Calculated properties

[rev-vdW-DF2] Ga4In4Se7Te (space group P1), Cd-on-In substitution (site 1 of 4), 1 in every 8 substituted (remark: doubtful: it includes the strain energy of another functional's geometry): ΔE_sub = 0.65 eV
[HSE] RuSeTe (space group P21/c), P substituting for Te, 1 in 8 (remark: doubtful: it includes the strain energy of another functional's geometry): ΔE_sub = 0.87 eV
[GGA-PBEsol] A15 PdV3, In-on-vanadium substitution, 1 in every 24 substituted: ΔE_sub = 0.40 eV
[r²SCAN] TiZn (space group P4/mmm), Hf substituting for Ti, 1 in 16: ΔE_sub = 0.16 eV
[GGA-PBEsol] YPt2Al3 (space group P-3m1), Sn substituting for Al, 1 in 27: ΔE_sub = 0.92 eV
[r²SCAN] Co2FeAl (space group Fm-3m), Ge substituting for Fe, 1 in 8: ΔE_sub = 0.55 eV
[r2SCAN+D3(BJ)] Ti3Se2 (space group I4/mmm), Cl-on-Se substitution, 1 in every 10 substituted: ΔE_sub = 0.14 eV
[PET-OMat-S (machine-learned potential)] Mo2SSeTe2 (space group P1), P-on-Se substitution, 1 in every 6 substituted (remark: doubtful: it includes the strain energy of another functional's geometry): ΔE_sub = 0.92 eV
[GGA-PBEsol] Al6CuIr (space group P4/mmm), Co-on-Cu substitution, 1 in every 4 substituted: ΔE_sub = -0.73 eV
[PET-OMat-S (machine-learned potential)] AlIn3PAs3 (space group Pm), Sn-on-Al substitution, 1 in every 4 substituted: ΔE_sub = 0.92 eV
[GGA-PBEsol] cubic perovskite SnBaO3, Li-on-Sn substitution, 1 in every 8 substituted: ΔE_sub = 5.17 eV
[r2SCAN+D3(BJ)] LiNbO3-type SnZnO3, W-on-Zn substitution, 1 in every 8 substituted: ΔE_sub = 3.04 eV
[r²SCAN] MnFe2Si (space group Fm-3m), As substituting for Fe, 1 in 16 (remark: doubtful: the cells may be in different spin or electronic states, so their differences needn't come from the stated change): ΔE_sub = 1.77 eV
[r²SCAN] SnMgGe2O6 (space group R3), Bi-on-Ge substitution (site 2 of 2), 1 in every 8 substituted (remark: doubtful): ΔE_sub = 4.15 eV
[N12] CuRbC2 (space group P4_2/mmc), K-on-Rb substitution, 1 in every 8 substituted (remark: doubtful: it includes the strain energy of another functional's geometry): ΔE_sub = 0.04 eV
[r²SCAN] cubic TiSrO3 (space group Pm-3m), Gd-on-Sr substitution, 1 in every 8 substituted (remark: doubtful: the cell's symmetry or starting geometry may have kept it from a lower structure): ΔE_sub = -0.14 eV
[GGA-PBEsol] Al5W (space group P6_322), Mo-on-W substitution, 1 in every 6 substituted: ΔE_sub = -0.49 eV
[PBEsol+D3] InAl6P4As3 (space group R3m), Si substituting for P (site 3 of 4), 1 in 12 (remark: doubtful: it includes the strain energy of another functional's geometry): ΔE_sub = 2.19 eV
[MACE-MPA-0 (machine-learned potential)] MnPdTe2 (space group R3m), Bi substituting for Te (next to 3 Mn and 1 Pd), 1 in 14 (remark: doubtful: it includes the strain energy of another functional's geometry): ΔE_sub = 0.98 eV
[HSE] Ga9Hf2Mg (space group P4/mmm), Ti-on-Hf substitution, 1 in every 8 substituted (remark: doubtful: it includes the strain energy of another functional's geometry): ΔE_sub = 0.29 eV
[SG4] Ga4TeS3 (space group P3m1), As substituting for Te, 1 in 4 (remark: doubtful: it includes the strain energy of another functional's geometry): ΔE_sub = 0.07 eV
[PET-OMAD-S+D3(BJ) (machine-learned potential)] Zn2Cd4S3Te3 (space group P1), Au-on-Cd substitution (site 3 of 4), 1 in every 8 substituted: ΔE_sub = 1.70 eV
[PET-OMat-S (machine-learned potential)] PtRh3Ca2 (space group R-3m), Sr-on-Ca substitution, 1 in every 8 substituted: ΔE_sub = 0.53 eV
[DFT-LDA] Ni2Ge (space group P6_3/mmc), Bi-on-Ge substitution, 1 in every 12 substituted (remark: doubtful: it includes the strain energy of another functional's geometry): ΔE_sub = 2.29 eV